Simulation summary

When SnHfGe2O8 (No. 3) is calculated with r2SCAN, the E_mix (ref. SnGe3O8 and SnHf3O8, both P2) is 42.84 meV/atom.